First-principles data

compound, symmetry, functional, Ba-site Vzz [×10²¹ V/m²], EFG asymmetry (Ba), size of the Ba NMR quadrupolar coupling CQ [MHz], highest zero-field quadrupole resonance frequency of the Ba nuclei [MHz], Ru-site Vzz [×10²¹ V/m²], EFG asymmetry (Ru)
Ga3Ru2Ba, Cmcm, r2SCAN, -15.8, 0.66, 90.3, 48.3, -9.48, 0.39